DFT results

S3 Sb2 [R3̄m, no. 166], +2.4% biaxial strain in the (0001) plane, other dimensions held / PBE+D3(BJ) / E(ε) − E(0): 10.40 meV/atom / mean in-plane stress σ∥ (positive = tensile): 2.832 GPa
Ti [P6/mmm] / PBE+SOC / D(E) averaged from about 0.2 eV below to about 0.2 eV above EF: 0.917 states/eV per atom / mean magnitude of the group velocity on the Fermi surface: 2.448 10⁵ m/s
C1 Si5 [P3̄m1, no. 164] / GGA-PBE / calculated electronic band gap: 0.00 eV
Al2 Cu1 Ni1 Pr2 [Pm, no. 6] / GGA-PBE / heat of formation: -0.43 eV per atom
N4 Nb3 Ta1 [C2, no. 5], +2.25% shear strain between [100] and [001] / GW (G₀W₀@PBE) / calculated smallest direct gap: 0.775 eV
Nb1 Se4 W1 [P6̄m2, no. 187] / r²SCAN (remark: doubtful: it includes the strain energy of another functional's geometry) / heat of formation: -0.79 eV per atom
As1 Fe1 S1 [P2₁/c, no. 14] / GGA-PBE (remark: doubtful) / harmonic average of the effective mass of holes over crystal directions: 1.541 m₀
Ge5 Si4 Sn1 [Cm, no. 8], +3% uniaxial strain along [001] / SevenNet-l3i5 (machine-learned potential) / E(ε) − E(0): 5.943 meV/atom / σ (uniaxial, tension positive): 2.753 GPa